aqueous [Zn(C6H5N3)2(H2O)4]²⁺, octahedral, singlet, ligand bound by 2 ring N, protonated at ring N ×2; ligand, in any protonation state: benzotriazole | ωB97M-V/SMD//B3LYP-D4 with no outer waters | Wiberg bond order of the Zn–N(ring) bond: 0.14 | Zn–OH₂ bond order (Wiberg): 0.10